Simulation summary

| compound | space group | case | method | remark | result |
|---|---|---|---|---|---|
| zirconium diphosphide | No. 62 | after r2SCAN structural relaxation, unit cell with b < a < c | PBEsol | - | mean Fermi velocity 5.48 ×10⁵ m/s |
| O3 on α-quartz SiO2(0001) with 9.7 geminal silanols per nm² | - | coverage 0.70 × 10¹⁴ cm⁻², molecular state | rev-vdW-DF2//r2SCAN+rVV10 | the same calculation in r2SCAN+rVV10 missed its lab check | adsorption energy (negative if bound) -0.17 eV |
| β-Ga2O3 | C2/m | Si on Ga's site next to interstitial O, in its lowest form at each charge | r2SCAN | not checked against measurements | lowest principal value of the elastic dipole (positive if it expands the crystal) (charge +1, Fermi level at the valence band top) 1.6 eV; middle principal value of the elastic dipole (positive if it expands the crystal) (charge +1, Fermi level at the valence band top) 5.3 eV; highest principal value of the elastic dipole (positive if it expands the crystal) (charge +1, Fermi level at the valence band top) 17.6 eV |
| reaction Mo((CH3)3CN)2(N(CH3)2)* → Mo((CH3)3CN)(N(CH3)2)* + (CH3)3CN* on Mo/N-terminated β-Mo2N(001) | - | - | optB88-vdW//rev-vdW-DF2 | the same calculation in rev-vdW-DF2 missed its lab check; the program warned about an electronic state; the barrier may be too low, as DFT didn't follow the whole path | activation barrier from the adsorbed reactant 1.05 eV |
| ReO(NH2)⁺ formation from gas-phase ReO2(NH2) (e⁻ + ReO2(NH2) → ReO(NH2)⁺ + O + 2e⁻) | - | - | r2SCAN-D4//ωB97X-D3(BJ) | not checked against measurements | thermochemical threshold energy at 0 K 15.26 eV |
| amorphous In-Ga-Zn oxide (In:Ga:Zn = 1:3:2) | - | O atom (bonded to 3 Ga and 1 Zn; to 2 Ga and 1 Zn without the defect; 2.51 Å from the defect) at an O vacancy holding two H (charge 0; as two H on metals; the missing O was bonded to 2 Ga and 1 Zn; nearest metals Ga at 1.9 Å, Ga at 2.0 Å, Zn at 2.2 Å, Ga at 3.1 Å and Ga at 3.2 Å) | HSE06 on r2SCAN geometries | such values missed their lab check; a learned potential made the glass | quadrupole coupling C_Q of ¹⁷O -4.41 MHz |
| m-hafnium(IV) oxide | - | cobalt interstitial (Co_i), M_tot = 2 μ_B at q = +1, M_tot = 1 μ_B at q = 0, metastable state at q = +1 | HSE06 | such barriers missed their lab check, and real ones can be far lower | classical capture barrier from the configuration-coordinate curves (electron capture at charge +1) 0.00 eV; Marcus capture barrier (electron capture at charge +1) 0.00 eV |
| the gas-phase ligand exchange Ta((CH3)3CN)(N(CH3)2)3 + AlH3 → TaH((CH3)3CN)(N(CH3)2)2 + AlH2(N(CH3)2) | - | - | transition-state theory with Eckart tunneling on PBE0-D3(BJ)//ωB97X-D3(BJ) | not checked against measurements; in ωB97M-V at 300 °C it's limited by collisions, so only an upper bound; overstated, as the saddle lies below the reactants; the pair may be trapped as a complex | log10 of the rate constant in cm³ molecule⁻¹ s⁻¹ (100 °C, high-pressure limit) -9.4; log10 of the rate constant in cm³ molecule⁻¹ s⁻¹ (200 °C, high-pressure limit) -9.3; log10 of the rate constant in cm³ molecule⁻¹ s⁻¹ (300 °C, high-pressure limit) -9.3; log10 of the rate constant in cm³ molecule⁻¹ s⁻¹ (400 °C, high-pressure limit) -9.3 |